DFT results

optB86b-vdW gives trigonal Zr3V2CN4 (P3m1, #156) a net moment of 0.06 μB/atom. HSE06 hybrid DFT gives MoRhCu (Imm2) a volume of 13.5 Å³/atom. DFT (PBEsol) gives cubic NaBaHgAs (F-43m, #216) (remark: without LO-TO splitting) a top optical phonon of 132 cm-1. DFT-LDA predicts that tetragonal MgAg2GeS4 (P-42m, #111) has a mean electron mass of 0.28 m_e.